Computed values

Compound, Space group, Case, Functional, "Refractive index at 589 nm, if that lies below the direct gap", "Birefringence at 589 nm, if that lies below the direct gap"
monoclinic O8Ta2Zn3, #15, "gap: G0W0, wavelength: 589, thickness: 500", "r²SCAN with independent particles and G0W0's gap, at 589 nm", 1.98, 0.026
monoclinic K2O11Sb4, #12, "gap: own, wavelength: 589, thickness: 500", "r²SCAN with independent particles and r²SCANh's gap, at 589 nm", 1.77, 0.036
calcite-type BInO3, #167, "gap: HSE06, wavelength: 589, thickness: 500", "r²SCAN with independent particles and HSE06's gap, at 589 nm", 1.809, 0.082
tetragonal NbO8Rb3, #121, "gap: HSE06, wavelength: 589, thickness: 500", "r²SCAN with independent particles and HSE06's gap, at 589 nm", 1.712, 0.070
Ba2AgScO4, P4/mmm, "gap: HSE06, wavelength: 589, thickness: 500", "r²SCAN with independent particles and HSE06's gap, at 589 nm", 2.147, 0.084
tetragonal Ga2Se5, #87, "gap: HSE06, wavelength: 589, thickness: 500", "r²SCAN+rVV10 with independent particles and HSE06's gap, at 589 nm", 3.76, 1.219
Sr2MgWO6, I4/m, "gap: HSE06, wavelength: 589, thickness: 500", "r²SCAN with independent particles and HSE06's gap, at 589 nm", 2.10, 0.007
tetragonal Be2CaN2, #140, "gap: HSE06, wavelength: 589, thickness: 500", "r²SCAN with independent particles and HSE06's gap, at 589 nm", 2.18, 0.079
1:2 ordered perovskite Ba3MgO9Ta2, -, "gap: HSE06, wavelength: 589, thickness: 500", "r²SCAN with independent particles and HSE06's gap, at 589 nm", 2.073, 0.019
orthorhombic GeS2, -, "gap: HSE06, wavelength: 589, thickness: 500", "r²SCAN with independent particles and HSE06's gap, at 589 nm", 2.38, 0.059
calcium ferrite-type In2O4Sr, -, "gap: G0W0, wavelength: 589, thickness: 500", "r²SCAN with independent particles and G0W0's gap, at 589 nm", 1.978, 0.031
orthorhombic Ga2O5Pb, #63, "gap: HSE06, wavelength: 589, thickness: 500", "r²SCAN with independent particles and HSE06's gap, at 589 nm", 2.13, 0.196
triclinic Bi4O11Ta2, #2, "gap: HSE06, wavelength: 589, thickness: 500", "r²SCAN with independent particles and HSE06's gap, at 589 nm", 2.40, 0.040
monoclinic Se2TeZn3, #9, "gap: own, wavelength: 589, thickness: 500", "r²SCAN with independent particles and r²SCANh's gap, at 589 nm", 2.763, 0.011